DFT results

Compound & Space group & Case & Theory & Remark & Surface energy [J/m2] \\
\hline
cubic BaBi$_{3}$ (331) surface & Pm$\bar{3}$m & - & r²SCAN+rVV10 & - & 0.5 \\
cubic Laves phase GdAl$_{2}$ (110) surface & - & - & r2SCAN & - & 1.4 \\
Er6BeS5 & C2/m & (10-1) surface & r2SCAN & - & 0.8 \\
tetragonal MgZn$_{3}$Te$_{4}$ (110) surface & I$\bar{4}$2m & - & r²SCAN+rVV10 & - & 0.4 \\
orthorhombic Nb$_{2}$Pd$_{3}$Se$_{8}$ (120) surface & Pbam & - & r2SCAN & - & 0.2 \\
CaFe2O4-type SrIn$_{2}$O$_{4}$ (101) surface & - & - & r²SCAN+rVV10 & - & 1.6 \\
triclinic MgGaF$_{5}$ (11$\bar{4}$) surface & P1 & - & r2SCAN & - & 0.5 \\
orthorhombic NaIn$_{2}$Ga (013) surface & Pnma & - & r²SCAN+rVV10 & - & 0.6 \\
Ag3Pb2Cl7 & Cmc21 & (511) surface & r²SCAN+rVV10 & - & 0.3 \\
tetragonal Sr$_{7}$Bi$_{3}$O$_{2}$ (101) surface & I4/mmm & - & r²SCAN+rVV10 & - & 0.6 \\
cubic MgZr$_{3}$ (211) surface & Pm$\bar{3}$n & - & r2SCAN & - & 1.5 \\
monoclinic BaMg$_{11}$Au (041) surface & C2/m & - & r2SCAN & - & 0.8 \\
AgSe6Br2 & P-1 & (110) surface & r2SCAN & - & 0.1 \\
monoclinic Ag$_{4}$CdGe$_{2}$S$_{7}$ (010) surface & Cc & - & r²SCAN+rVV10 & perhaps lowered by a distortion & 0.6 \\
tetragonal Sr$_{3}$GeO$_{5}$ (101) surface & I4cm & - & r2SCAN & may be polar & 1.1 \\
orthorhombic Sr$_{2}$Zn$_{3}$O$_{5}$ (011) surface & Immm & - & r2SCAN & may be polar & 1.5 \\